Computed values

a shorted capacitor of tetragonal (P4mm) BaTiO3 (001) between SrO-ended SrRuO3(001) electrodes, 17 cation planes thick, ending in TiO2, cubic perovskite SrRuO3 strained to fit the film, abrupt single-domain model, with Hf in place of all the outermost cations at its top interface, polarized away from the top interface; LDA on r²SCAN+rVV10 geometries (remark: not checked against measurements; a band edge may be pinned at the Fermi level); out-of-plane internal field E_int in the film (positive if parallel to the polarization): -1.8 MV/cm
wurtzite-phase Al0.67Sc0.33N(0001) layer between two platinum (111) contacts held at the same potential, 8 cation planes thick, ordered alloy with zigzag chains of the rarer cation, fcc Pt strained to fit the film, abrupt single-domain model, with Si in place of all the outermost cations at its top interface, polarized away from the top interface; PBEsol on r²SCAN+rVV10 geometries (remark: not checked against measurements); out-of-plane internal field E_int in the film (positive if parallel to the polarization): 2.0 MV/cm